Simulation summary

At the r2SCAN+U with 0 eV on V level, VO(010) surface (Pmmn) (on: cation, u: V 0) shows an adsorption energy ΔE_ads of H bound to a surface metal or metalloid ion of -0.06 eV, an OH adsorption energy at a metal or metalloid cation site of -1.28 eV and a H adsorption energy relative to OH on a metal or metalloid ion of 1.22 eV.